With r²SCAN, we obtain for CaAg2Al2 (P4/nmm) an unscreened Drude plasma frequency ħω_p of 5.88 eV, a smallest principal Drude plasma energy ħω_p of 4.59 eV, a position of the lowest plasmon resonance of 11.16 eV, a plasmonic FOM (−Re ε/Im ε) at 633 nm of 1.0, a percentage of solar radiation absorbed by an opaque slab of 25 % and a visible light transmission (VLT) through a 10 nm film of 35 %.
With r²SCAN, we obtain for Ga2MnNi3 (No. 123) a Drude plasma frequency of 4.93 eV, a root-mean-square Fermi velocity of 4.90 ×10⁵ m/s, an interconnect figure of merit ρλ of 10.5 ×10⁻¹⁶ Ω m², a smallest intraband plasma frequency of 2.66 eV, a largest principal plasma frequency of 5.74 eV and a resistivity × MFP along the best axis of 7.84 ×10⁻¹⁶ Ω m².
With HSE, we obtain for swedenborgite (Be4NaO7Sb) a calculated energy band gap of 5.71 eV.
With r²SCAN+rVV10, we obtain for AmFrTe2 (No. 166) a total magnetic moment per atom of 1.50 μ_B/atom.
Calculations on Al3Co14Pr2 (No. 166) with r²SCAN yield a per-atom electron population of the occupied Pr(5d) states of 2.6, a DOS-weighted average of E − EF over occupied Pr 5d states of -2.60 eV, a per-atom electron population of the occupied Co(3d) states of 7.8, a DOS-weighted average of E − EF over occupied Co 3d states of -2.66 eV, a per-atom electron population of the occupied Al(3p) states of 2.6 and a DOS-weighted average of E − EF over occupied Al 3p states of -3.74 eV.
With r²SCAN, we obtain for As3Mn3Ni2Rh (No. 38) a cell volume per atom of 14.1 A^3/atom.
With r²SCAN, we obtain for Ag2La4N (No. 139) a total magnetic moment per atom of 0.05 μ_B/atom.
With r²SCAN, we obtain for CeCo4B4-type B4DyRh4 a (ρλ)_max (worst transport axis) of 17.1 ×10⁻¹⁶ Ω m².
Calculations on AuCoY2 (No. 38) with r²SCAN yield a density of states at the Fermi level with spin-orbit coupling of 0.67 per eV per atom.
With HSE, we obtain for HfO4Sn (No. 109) a calculated energy band gap of 4.06 eV.
With r²SCAN, we obtain for Cr5Se8 (No. 12) a Drude plasma frequency of 1.15 eV, a root-mean-square Fermi velocity of 2.51 ×10⁵ m/s, an interconnect figure of merit ρλ of 98.4 ×10⁻¹⁶ Ω m², a smallest intraband plasma frequency of 0.73 eV, a largest principal plasma frequency of 1.63 eV and a resistivity × MFP along the best axis of 48.5 ×10⁻¹⁶ Ω m².
Calculations on CoNiPd (C2/m) with r²SCAN yield a per-atom electron population of the occupied Co(3d) states of 7.7, a DOS-weighted average of E − EF over occupied Co 3d states of -2.97 eV, a per-atom electron population of the occupied Ni(3d) states of 8.8, a DOS-weighted average of E − EF over occupied Ni 3d states of -2.14 eV, a per-atom electron population of the occupied Pd(4d) states of 9.3 and a DOS-weighted average of E − EF over occupied Pd 4d states of -3.46 eV.
Calculations on BaSrMo2O8 (I-4m2) with r²SCAN yield a shear modulus of elasticity of 17.1 GPa, a Young's modulus E of 46.7 GPa, a ν of 0.37, a crystal density of 4.19 g/cm³, a bulk modulus (K) of 59.3 GPa and a universal anisotropy factor AU of 11.
Calculations on MgAl10O16 (R3m) with r²SCAN yield a me* (∥ ab) of 0.41 m₀ and an electron effective mass along the c axis of 0.42 m₀.
Calculations on Bi2Hf4PSb (No. 164) with r²SCAN yield an electronic DOS at the Fermi energy of 0.26 per eV per atom.
With r²SCAN, we obtain for PdSc3Zn2 (No. 164) a heat of formation of -0.57 eV atom⁻¹.